compound & symmetry & lab value & theory & result \\
\hline
monoclinic Cs$_3$Ni$_2$P$_2$ & C2/m, no. 12 & - & r2SCAN+rVV10 & crystal density 4.90 g/cm3; atomisation energy per atom 3.20 eV/atom; density of states at the Fermi level 0.382 per eV per atom \\
trigonal TlLaSnCl$_6$ & P3, no. 143 & - & PBEsol, harmonic & lowest non-acoustic phonon frequency at Γ using the PBEsol functional (negative values denote imaginary modes) 18 cm⁻¹; highest Γ-point phonon frequency without LO-TO splitting (PBEsol) 244 cm⁻¹; min ω$_{ph}$(q) over cell-doubling q (PBEsol, < 0 if imaginary) 15 cm⁻¹; PBEsol frequency of the most unstable phonon mode (negative, or 0 if no mode is unstable) 0 cm⁻¹; maximum phonon frequency (PBEsol) 244 cm⁻¹; ⟨ω$_{ph}$⟩ from PBEsol 124 cm⁻¹ \\
cubic PdSbI & P2$_1$3, no. 198 & - & r²SCAN & crystal density 7.44 g/cm3; energy above the convex hull of competing phases 282 meV/atom; atomisation energy per atom 2.77 eV/atom; density of states at the Fermi level 0.67 per eV per atom \\
orthorhombic lead bismuth oxyiodide & Cmcm, no. 63 & - & r²SCAN & net magnetic moment μ 0.00 μB/atom \\
Hg2NBr & P63/mmc & - & r2SCAN+rVV10 & static dielectric constant κ 15.6 \\
trigonal LaAl$_2$Si$_2$ & P$\bar{3}$m1, no. 164 & - & PBEsol & theoretical band gap E$_g$ 0.00 eV \\
chalcopyrite zinc silicon arsenide & - & - & a fit to the RPA's screening (on r2SCAN's bands) & screening wavenumber 1.22 Å⁻¹ \\
hexagonal ScVNi$_6$ & P6$_3$/mmc, no. 194 & - & r2SCAN, from the Fermi surface & mean intraband plasma frequency 2.28 eV \\
orthorhombic ordered Ba$_{0.5}$Sr$_{0.5}$ZrO$_3$ & Pmc2$_1$, no. 26 & - & r2SCAN, of the electrons alone, at long wavelengths & index of refraction 2.091; double refraction 0.012 \\
Hf$_3$AlC$_2$ MAX phase & - & - & r²SCAN & cell volume per atom 15.2 Å³ per atom \\
Ni3Cu10Zn9Ga4 & R-3m & - & r²SCAN & crystal density 8.68 g/cm3; energy above the convex hull of competing phases 32 meV/atom; atomisation energy per atom 3.14 eV/atom; density of states at the Fermi level 0.25 per eV per atom \\
rhombohedral PtSnS & R3, no. 146 & PtSnS (orthorhombic): density = 10.06 g/cm³ (X-ray density) & r2SCAN+rVV10 & crystal density 9.94 g/cm3; energy above the convex hull of competing phases -118 meV/atom; atomisation energy per atom 4.90 eV/atom \\
cubic Ni$_3$InN & Pm$\bar{3}$m, no. 221 & - & PBEsol, at 300 K with vibrations & V(300 K) from PBEsol including phonons 11.29 Å³ per atom \\
CsNbSe2 & P63/mmc & - & r²SCAN & crystal density 6.24 g/cm3; atomisation energy per atom 4.14 eV/atom \\
tetragonal Li$_8$O$_3$ & I4/mmm, no. 139 & - & r²SCAN & crystal density 1.64 g/cm3; atomisation energy per atom 3.40 eV/atom; density of states at the Fermi level 0.062 per eV per atom \\
rhombohedral Na$_4$BaBi$_2$ & R$\bar{3}$m, no. 166 & - & HSE06 & theoretical smallest valence-to-conduction band separation at the same k-point 0.61 eV \\